## TiRhZn in P-3m1
r²SCAN results
net moment: 0.00 μB/atom

## Sc7CrW12O48 in P1
r²SCAN results
remark: the magnetic order is undecided
net moment: 0.04 μB/atom

## Sr23YZr4O32 in Cmmm
r²SCAN0 results
net moment: 0.00 μB/atom

## Y7Ag3 in P63mc
r²SCAN results
net moment: 0.22 μB/atom